cubic ZrIrCuGa [F4̄3m, #216]
functional: DFT-r2SCAN
density of states within about 0.4 eV of the Fermi level: 0.590 states/eV per atom

cubic TiWMn₄ [F4̄3m, #216], neutral titanium vacancy, 24-atom host supercell
functional: DFT-PBEsol
density of states within about 0.4 eV of the Fermi level: 1.357 states/eV per atom